(100)-oriented PdFeOTe surface [No. 129], 7.7 Å thick layer
functional: DFT-PBEsol
E_surf: 0.8 J/m^2

Y2CuAl3 [No. 156]
functional: DFT-HSE06
remark: doubtful: it includes the strain energy of another functional's geometry
enthalpy of formation: -0.5 eV/atom

SrPd2Ga5 [Immm], Na substituting for Sr, 1 in 4
functional: DFT-r2SCAN
DOS near EF (about ±0.4 eV): 0.309 states/eV per atom

Mg14ZrNi [No. 187]
functional: DFT-HSE06
DOS near EF (about ±0.4 eV): 0.363 states/eV per atom

NbIr7 [No. 225], neutral carbon interstitial (C(i)), Ir-rich limit, 32-atom supercell
functional: rVV10
remark: doubtful: it includes the strain energy of another functional's geometry
formation enthalpy: 3.0 eV

YFeIrSi2 [No. 119], iron-site cobalt (Co(Fe)), substitution level 1/5
functional: r²SCAN+rVV10
DOS near EF (about ±0.4 eV): 0.425 states/eV per atom

Zr8C3N4 [No. 12], neutral carbon antisite on the nitrogen site (C(N)) (site 3 of 3), 30-atom supercell
functional: DFT-r2SCAN
DOS near EF (about ±0.4 eV): 0.230 states/eV per atom

Au5Ag2Zn5 [C2/m], neutral Zn-on-Au antisite (next to 2 Ag, 3 Au and 7 Zn), 36-atom cell, from the pure elements
functional: DFT-PBEsol
formation enthalpy: 0.3 eV